Simulation summary

According to PBEsol on HSE06 geometries, substitutional S paired with substitutional Pt (S_Si–Pt_Si) in Si (charge +1, spin 1/2, about C1 symmetry, nucleus: S with 3 Si at 2.33 Å and 1 Pt at 2.45 Å, part of the defect, 2.45 Å from the atom with the most spin) has a CQ(³³S) of 14.7 MHz and an atomic spin population (Voronoi partitioning) of 0.025 electrons.

According to r²SCAN on HSE06 geometries, S on C's site next to interstitial C in C in Fd-3m (charge +1, spin 1/2, about C1 symmetry, nucleus: S with 5 C at 1.65 to 1.78 Å, part of the defect, 2.79 Å from the atom with the most spin) has a CQ(³³S) of 6.39 MHz and an atomic spin population (Voronoi partitioning) of 0.014 electrons.

According to DD-PBE0 on HSE06 geometries, Mg on Hf's site next to S on O's site in monoclinic HfO2 in P21/c (charge -1, spin 1/2, on the O site with 3 Hf at a mean 2.08 Å, about C1 symmetry, nucleus: S with 1 O at 2.31 Å, 1 Mg at 2.36 Å and 3 Hf at 2.47 to 2.88 Å, part of the defect and with the most spin) (remark: this charge is never the stable one) has a CQ(³³S) of -33.6 MHz and an atomic spin population (Voronoi partitioning) of 0.487 electrons.

According to r²SCAN on HSE06 geometries, substitutional S paired with substitutional Al (S_Ge–Al_Ge) in Ge (at the measured lattice, charge 0, spin 1/2, about C3v symmetry, nucleus: S with 1 Al at 2.41 Å and 3 Ge at 2.51 to 2.52 Å, part of the defect, 2.51 Å from the atom with the most spin) (remark: the cell is far too small for this state; sensitive to the k-mesh) has a CQ(³³S) of 8.76 MHz and an atomic spin population (Voronoi partitioning) of 0.056 electrons.

According to DD-PBE0 on HSE06 geometries, a S-for-N substitution paired with a S-for-N substitution (S_N–S_N) in AlN (charge -1, spin 1/2, about Cs symmetry, nucleus: S with 4 Al at 2.21 to 2.25 Å, part of the defect, 2.25 Å from the atom with the most spin) has a CQ(³³S) of 3.03 MHz and an atomic spin population (Voronoi partitioning) of 0.000 electrons.